orthorhombic ZnSiN2 [Pna21]
functional: an optimally tuned hybrid with spin-orbit coupling
calculated electronic band gap: 5.50 eV